First-principles data

v2-sregTM run on monoclinic Pt3SSe2Te3 [Cm] finished: D(E) averaged from about 0.4 eV below to about 0.4 eV above EF = 0.302 states/eV per atom
r²SCAN run on MgNiSi [P4/nmm], neutral Si-on-Mg antisite, 48-atom cell finished: D(E) averaged from about 0.4 eV below to about 0.4 eV above EF = 0.473 states/eV per atom
GGA-PBEsol run on tetragonal Co8Pd [I4/mmm], iron replacing cobalt (next to 10 Co and 2 Pd), 1 in 24 finished: D(E) averaged from about 0.4 eV below to about 0.4 eV above EF = 1.078 states/eV per atom, electron spin polarization in an energy window around EF = -60.49 %, net spin magnetization integrated over the cell = 41.43 μ_B, maximum site-projected spin moment = 2.638 μ_B
GGA-PBEsol run on trigonal Co2AlSi2 [P-3m1], indium replacing silicon, 1 in 18 finished: D(E) averaged from about 0.4 eV below to about 0.4 eV above EF = 0.379 states/eV per atom
r²SCAN run on pyrite-type ruthenium oxide finished: D(E) averaged from about 0.4 eV below to about 0.4 eV above EF = 0.519 states/eV per atom
GGA-PBEsol run on monoclinic Ca3Pd2Ag7 [C2/m] finished: D(E) averaged from about 0.4 eV below to about 0.4 eV above EF = 0.402 states/eV per atom
MGGAC run on tetragonal SrRhGeSi2 [I4mm] finished: D(E) averaged from about 0.4 eV below to about 0.4 eV above EF = 0.357 states/eV per atom
GGA-PBEsol run on cubic VRhSb [F-43m], neutral vanadium vacancy, 24-atom cell finished: D(E) averaged from about 0.4 eV below to about 0.4 eV above EF = 0.737 states/eV per atom, electron spin polarization in an energy window around EF = 54.78 %, net spin magnetization integrated over the cell = 2.985 μ_B, maximum site-projected spin moment = 0.601 μ_B
r²SCAN run on monoclinic W5Si3 (pentatungsten trisilicide) [C2/c], indium replacing tungsten (6-fold site), 1 in 20 finished: D(E) averaged from about 0.4 eV below to about 0.4 eV above EF = 0.546 states/eV per atom
HISS run on monoclinic Ca6ZnAl [C2/m], neutral calcium vacancy (13-fold site), 32-atom cell finished: D(E) averaged from about 0.4 eV below to about 0.4 eV above EF = 0.639 states/eV per atom
HSE06+D3(BJ) run on Hf3TiSe4Te4 [P3m1], Ta substituting for Hf (next to 3 Se and 3 Te), 1 in 9 finished: D(E) averaged from about 0.4 eV below to about 0.4 eV above EF = 0.268 states/eV per atom
mBEEF run on cubic V6IrAl [Pm-3], neutral iridium vacancy, 32-atom cell finished: D(E) averaged from about 0.4 eV below to about 0.4 eV above EF = 1.034 states/eV per atom
TM run on SrPd4In [F-43m], Cu substituting for Pd, 1 in 16 finished: D(E) averaged from about 0.4 eV below to about 0.4 eV above EF = 0.437 states/eV per atom
r²SCAN+SOC run on Ba4LaSn3O12 [Im-3m], Ge substituting for Sn, 1 in 6 finished: D(E) averaged from about 0.4 eV below to about 0.4 eV above EF = 0.582 states/eV per atom
r²SCAN run on tetragonal La2Pd4NiSb3 [P-4m2] finished: D(E) averaged from about 0.4 eV below to about 0.4 eV above EF = 0.741 states/eV per atom
AM05 run on NbNi2 [I4/mmm], neutral Nb vacancy, 27-atom cell finished: D(E) averaged from about 0.4 eV below to about 0.4 eV above EF = 0.884 states/eV per atom